According to DD-r²SCAN, the (F<sub>O</sub> + Be<sub>Ga</sub>) complex in beta-Ga<sub>2</sub>O<sub>3</sub> (No. 12) (lowest-energy configuration for each charge state) (remark: the supercell may bias an open shell's anisotropy; not checked against measurements) has a formation energy shift per percent of tensile biaxial (001) strain, q = +1, at E<sub>F</sub> = E<sub>V</sub> of 51 meV/% and a formation energy strain slope, uniaxial tension ∥ [100], q = +1, E<sub>F</sub> − E<sub>VBM</sub> = 0 of -3 meV/%.

At the DD-r²SCAN level, the (Zr<sub>Al</sub> + Y<sub>Al</sub>) complex in alpha-Al<sub>2</sub>O<sub>3</sub> (No. 167) (lowest-energy configuration for each charge state) (remark: not checked against measurements) shows a relaxation volume of the defect with charge -1, electron chemical potential at the VBM of 29.1 Å^3 and a relaxation volume for q = -1, E<sub>F</sub> at the CBM of 21.0 Å^3.